[TPSS] W3TaMo2B2P2 in Pm (remark: doubtful: it includes the strain energy of another functional's geometry): energy relative to the composition-weighted average of W3Mo3B2P2 and W3Ta3B2P2 in their Amm2 forms = 9.048 meV per atom